When Rb3CrCl7 (#127) is calculated with r2SCAN+U+rVV10, the density of states at the Fermi level is 0.82 per eV per atom.

We ran r2SCAN+rVV10 on K2PdAs2 (#63) and found that its density of states effective mass for electrons is 4.5 m_e, its Nc at 300 K is 2.4e+20 per cm³, its splitting between the lowest and second-lowest conduction bands is 0.00 eV, its effective hole mass is 0.88 m_e, its hole DOS effective mass is 4.3 m_e and its hole effective density of states (Nv) at 300 K is 2.3e+20 per cm³.

We ran r2SCAN+U on TiV3Sb2(PO4)6 (#1) and found that its electron effective mass at 13° from the c axis is 16 m_e and its conduction-band effective mass 4° off the bc-plane normal is 30 m_e.

We ran r2SCAN on Ni8Pt2Sb (C2/m) and found that its Ni 3d PDOS at EF (states/eV/Ni atom) is 1.30, its Pt 5d PDOS at EF (states/eV/Pt atom) is 0.69, its Sb 5s PDOS at EF (states/eV/Sb atom) is 0.077 and its Sb 5p PDOS at EF (states/eV/Sb atom) is 0.27.

We ran r2SCAN shifted to the HSE06 gap on Hg2Pt3O8 (R-3m) and found that its calculated energy difference ΔE (absorption onset minus band gap) is 0.65 eV, its optical absorption edge at 10 μm⁻¹ (direct transitions only) is 3.34 eV, its direct absorption coefficient at 589 nm is 0.00 per μm and its limiting efficiency of a 0.5-micrometre-thick solar cell based on the direct absorption spectrum is 6.9 %.

We ran r2SCAN on HfFeCoSi2 (#119) and found that its imaginary part of the interband dielectric function at 0.5 eV is 47, its imaginary part of the interband dielectric function at 0.75 eV is 35, its imaginary part of the interband dielectric function at 1 eV is 24, its imaginary part of the interband dielectric function at 1.25 eV is 25, its imaginary part of the interband dielectric function at 1.5 eV is 17 and its imaginary part of the interband dielectric function at 2 eV is 15.

When LaCoSi (#129) is calculated with r2SCAN+rVV10, the maximum local spin magnetic moment μ_spin within a sphere is 0.84 μ_B.

When Zr4MoRu3 (#123) is calculated with r2SCAN, the E_f is -0.52 eV/atom.

When Cs2KCoCl6 (#71) is calculated with r2SCAN+U+rVV10 shifted to the HSE06 gap, the refractive index na at 589 nm is 1.95, the refractive index along the b axis at 589 nm is 1.89 and the index of refraction along c at a wavelength of 589 nm is 1.90.

When MgPt2Cu (P4/mmm) is calculated with r2SCAN, the imaginary part of the interband dielectric function at 3 eV is 13 and the imaginary part of the interband dielectric function at 5 eV is 6.1.

When RhPt (#123) is calculated with r2SCAN, the shortest Rh–Pt bond length is 2.74 Å.

Experiment gives Na3CuSnSe4 (phase not stated) a band gap of 2.07 eV (single crystal). When Na3CuSnSe4 (P21/c) is calculated with HSE06, the calculated smallest direct gap is 1.77 eV, the bandgap calculated with spin–orbit coupling (SOC) is 1.73 eV and the calculated lowest direct bandgap including spin-orbit interaction is 1.73 eV.

When MnB2 (Immm) is calculated with r2SCAN, the real part of the relative permittivity at 633 nm is 15 and the ε2 at 633 nm is 17.

When CaFeV(P2O7)2 (#1) is calculated with r2SCAN+U, the bulk/shear modulus ratio is 1.52, the longitudinal elastic wave velocity (vl) is 6.29 km s⁻¹, the transverse wave speed cT is 3.72 km s⁻¹, the mean sound velocity vm is 4.13 km s⁻¹, the TD is 529 K and the lower limit of lattice thermal conductivity is 1.4 W/(m K).

When Mg3Pd12Al (#123) is calculated with r2SCAN, the electric field gradient Vzz at Al is -0.37 ×10²¹ V/m², the η of the EFG at Al is 0.00, the modulus of the aluminum nuclear quadrupole coupling e²Qq/h is 1.30 MHz and the position of the highest-frequency peak in the aluminum NQR spectrum is 0.389 MHz.

We ran r2SCAN on ZrTi3Ru4 (#47) and found that its ħω_p is 4.69 eV, its RMS Fermi velocity is 7.21 ×10⁵ m/s, its resistivity–mean free path product (ρλ) is 16.4 ×10⁻¹⁶ Ω m², its lowest plasma frequency ωp is 4.51 eV, its largest intraband plasma frequency is 4.81 eV and its product of resistivity and electron mean free path along the most favourable axis is 15.6 ×10⁻¹⁶ Ω m².

We ran r2SCAN on ZrPdZn2 (#11) and found that its CIELAB lightness is 79, its a* value is -2, its b* value is 3 and its C* (CIELAB color) is 3.

We ran r2SCAN+rVV10 on RbMnSbTe3 (#11) and found that its mean atomic volume is 36.3 A^3/atom.

We ran r2SCAN on Gd2MgRhO6 (#14) and found that its net spin moment is 1.30 μB per atom.

When BaCl4 (#2) is calculated with r2SCAN with spin–orbit coupling, the spin splitting ΔEVB is 0.00 meV, the linear-in-k valence-band spin-splitting parameter is 0.00 eV Å, the conduction-electron spin splitting is 0.00 meV and the spin-splitting parameter α of the conduction band is 0.00 eV Å.

When CuAu-ordered copper indium telluride (#115) is calculated with GW (G₀W₀@r2SCAN), the Z_VBM is 0.70 and the QP weight at the CBM is 0.75.

We ran r2SCAN on La2Rh3IrSb4 (#115) and found that its E_f is -0.89 eV/atom.

When CrMoSe4 (P-6m2) is calculated with r2SCAN+rVV10, the elastic constant C11 is 149 GPa, the elastic constant C12 is 40.6 GPa, the elastic constant C13 is 17.0 GPa, the elastic constant C33 is 35.2 GPa and the elastic constant C44 is 7.7 GPa.

When Y2Pt7Al12 (#174) is calculated with r2SCAN, the density of states at the Fermi level is 0.19 per eV per atom.